Computed values

We ran ωB97M-V//ωB97X-D3(BJ) on Cl atom loss from gaseous IrClBr2 to form IrBr2 (remark: not checked against measurements) and found that its bond dissociation energy at 0 K is 2.41 eV.
When the gas-phase dissociation PtCp(OH) → PtCp + OH is calculated with ωB97M-V//ωB97X-D3(BJ) (remark: not checked against measurements), the bond dissociation energy at 0 K is 3.83 eV.
We ran PBE0-D3(BJ)//ωB97X-D3(BJ) on the gas-phase dissociation HiPr-amd → (CH3)2CHNHC(CH3)NC(CH3)2 + H (parent molecule: N,N'-diisopropylacetamidine) (remark: not checked against measurements) and found that its bond dissociation energy at 0 K is 3.48 eV.
We ran PBE0-D3(BJ)//ωB97X-D3(BJ) on the gas-phase dissociation InMe(NMe2)2 → InMe(NMe2) + NMe2 (remark: not checked against measurements) and found that its bond dissociation energy at 0 K is 2.32 eV.
We ran CCSD(T)//ωB97X-D3(BJ) on the gas-phase dissociation FeI(CO)2 → FeI(CO) + CO (remark: not checked against measurements) and found that its bond dissociation energy at 0 K is 0.74 eV.
We ran r2SCAN-D4//ωB97X-D3(BJ) on WF2(OH)(g) dissociating to WF2(g) and OH(g) (remark: not checked against measurements; a ground state's spin is unsure) and found that its bond dissociation energy at 0 K is 4.74 eV.
We ran r2SCAN-D4//ωB97X-D3(BJ) on the gas-phase dissociation Ir(thd) → Ir + thd (thd: 2,2,6,6-tetramethyl-3,5-heptanedionato) (remark: not checked against measurements; includes a large, rough spin-orbit shift) and found that its bond dissociation energy at 0 K is 3.52 eV.
We ran r2SCAN-D4//ωB97X-D3(BJ) on the gas-phase dissociation GeCl3(OiPr) → GeCl2(OiPr) + Cl (remark: not checked against measurements) and found that its bond dissociation energy at 0 K is 3.77 eV.
We ran r2SCAN-D4//ωB97X-D3(BJ) on the gas-phase dissociation Se(SiMe3)F → Se(SiMe3) + F (remark: not checked against measurements) and found that its bond dissociation energy at 0 K is 3.30 eV.
When the gas-phase dissociation W(tBu)Cl5 → W(tBu)Cl4 + Cl is calculated with PBE0-D3(BJ)//ωB97X-D3(BJ) (remark: not checked against measurements), the bond dissociation energy at 0 K is 1.91 eV.
When HfCl4(OH2)(g) dissociating to HfCl4(g) and H2O(g) is calculated with B2GP-PLYP-D3(BJ)//ωB97X-D3(BJ) (remark: not checked against measurements), the bond dissociation energy at 0 K is 0.64 eV.
We ran B2GP-PLYP-D3(BJ)//ωB97X-D3(BJ) on the gas-phase dissociation RhCp(py) → Rh(py) + Cp (py: pyridine) (remark: not checked against measurements) and found that its bond dissociation energy at 0 K is 4.19 eV.
When the gas-phase dissociation SiF2(NHMe) → SiF2 + NHMe is calculated with B2GP-PLYP-D3(BJ)//ωB97X-D3(BJ) (remark: not checked against measurements), the bond dissociation energy at 0 K is 2.33 eV.
When F atom loss from gaseous WH2F3 to form WH2F2 is calculated with r2SCAN-D4//ωB97X-D3(BJ) (remark: not checked against measurements; a ground state's spin is unsure), the bond dissociation energy at 0 K is 4.93 eV.
We ran ωB97M-V//ωB97X-D3(BJ) on the gas-phase dissociation GaMe2(NEtMe) → GaMe2 + NEtMe (remark: not checked against measurements) and found that its bond dissociation energy at 0 K is 3.37 eV.
We ran CCSD(T)//ωB97X-D3(BJ) on the gas-phase dissociation SbCl2(OEt) → SbCl2 + OEt (remark: not checked against measurements; a structure keeps a stray imaginary mode) and found that its bond dissociation energy at 0 K is 3.24 eV.
When the gas-phase dissociation ZrCpBr2 → ZrCpBr + Br is calculated with B2GP-PLYP-D3(BJ)//ωB97X-D3(BJ) (remark: not checked against measurements), the bond dissociation energy at 0 K is 4.55 eV.
We ran PBE0-D3(BJ)//ωB97X-D3(BJ) on the gas-phase dissociation BCl(OiPr) → B(OiPr) + Cl (remark: not checked against measurements) and found that its bond dissociation energy at 0 K is 3.42 eV.
We ran ωB97M-V//ωB97X-D3(BJ) on Cl atom loss from gaseous MoF4Cl2 to form MoF4Cl (remark: not checked against measurements) and found that its bond dissociation energy at 0 K is 1.54 eV.
When H atom loss from gaseous TiHCl to form TiCl is calculated with ωB97M-V//ωB97X-D3(BJ) (remark: not checked against measurements), the bond dissociation energy at 0 K is 2.85 eV.
When the gas-phase dissociation ZrMe(OMe) → ZrMe + OCH3 is calculated with PBE0-D3(BJ)//ωB97X-D3(BJ) (remark: not checked against measurements; a ground state's spin is unsure), the bond dissociation energy at 0 K is 4.94 eV.
When the gas-phase dissociation SnCl4(OMe2) → SnCl3(OMe2) + Cl is calculated with ωB97M-V//ωB97X-D3(BJ) (remark: not checked against measurements), the bond dissociation energy at 0 K is 3.48 eV.
We ran r2SCAN-D4//ωB97X-D3(BJ) on F atom loss from gaseous TiF4(OH2) to form TiF3(OH2) (remark: not checked against measurements) and found that its bond dissociation energy at 0 K is 5.90 eV.
We ran CCSD(T)//ωB97X-D3(BJ) on the gas-phase dissociation Zn(SMe) → Zn + SMe (remark: not checked against measurements) and found that its bond dissociation energy at 0 K is 0.96 eV.